DFT results

Calculations on Al2AsSb [P-4m2, no. 115] (+2.4% biaxial strain parallel to (001)) with HSE yield a frequency of the lowest Γ-point optical mode (negative values denote imaginary frequencies) of 88.57 cm^-1.
With GGA-PBEsol, we obtain for K2AuCuTe2 [P-6m2] a calculated electronic band gap of 0.00 eV.
Calculations on LaNi2B2 [C2/c, no. 15] with r²SCAN yield a DOS near EF (about ±0.2 eV) of 0.477 states/eV per atom.
With r2SCAN+SOC, we obtain for Au4CuSn3 [Pmm2, no. 25] an E_f of -0.04 eV/atom.